W₂Ni (Fm3̄m, cubic); r²SCAN+rVV10; E_f: 0.87 eV atom⁻¹
La₄Ni₃O₁₀ (I4/mmm, tetragonal); DFT-PBEsol; E_f: -2.49 eV atom⁻¹
Co3Pd (P4/mmm); DFT (LDA) (remark: doubtful: it includes the strain energy of another functional's geometry); E_f: 0.08 eV atom⁻¹
Re₃As₂S₃ (P6̄2m, hexagonal); PET-OMAD-S (machine-learned potential); E_f: 0.13 eV atom⁻¹